Computed values

Formula; Case; Functional; Remark; Result
gas-phase reaction Mo(O)Et4 → Mo(O)HEt3 + C2H4; -; r2SCAN-D4//ωB97M-V; not checked against measurements; enthalpy of activation, ΔH‡, at T = 298 K for one step 91.3 kJ mol⁻¹
the gas-phase dissociative ionization e⁻ + Al(SiH3)Cl2 → Al(SiH3)Cl⁺ + Cl + 2 e⁻; -; B2GP-PLYP-D3(BJ)//ωB97X-D3(BJ); not checked against measurements; thermodynamic threshold energy at 0 K 11.67 eV
SiFI2* → SiI2* + F* step on the Si-terminated RhSi(011) slab (MnP prototype, axes b < a < c); -; RPBE//rev-vdW-DF2; not checked against measurements; ΔEr (each adsorbed species calculated separately) -0.42 eV
1,3-dimethylimidazol-2-ylidene adsorbed on diamond(100)-(2×1), with one H on each dimer atom; intact molecule, surface coverage 0.99 nm^-2; rev-vdW-DF2//r2SCAN+rVV10; not checked against measurements; adsorption energy, negative when adsorption is favourable -0.45 eV